Computed values

CsAuS2 (P4/mbm, #127) | HSE06 hybrid DFT | energy of formation: -0.61 eV/atom
europium hydride chloride (P4/nmm, #129) | DFT (PBEsol) | energy of formation: -1.60 eV/atom
Zr6CN2 (P-31m, #162) | WC (remark: doubtful: it includes the strain energy of another functional's geometry) | energy of formation: -1.11 eV/atom
Cs3RbK2Bi2 (P3m1, #156) | PET-OMAD-S (machine-learned potential) | elastic constant C44: 4.74 GPa | Poisson's ratio (Hill average): 0.243 | longitudinal speed of sound in a polycrystal: 2.059 km/s | transverse speed of sound in a polycrystal: 1.200 km/s | elastic Debye temperature: 107.6 K